PBEsol at r2SCAN's lattice gives a defect pair of a carbon interstitial and a carbon interstitial in cubic diamond (C) (charge 0, C1 symmetry) (remark: the defect has a further local mode, which wasn't calculated) a bond length C-C (the shortest at the defect) of 1.292 Å and a bond length C-C (the 4th shortest at the defect) of 1.384 Å.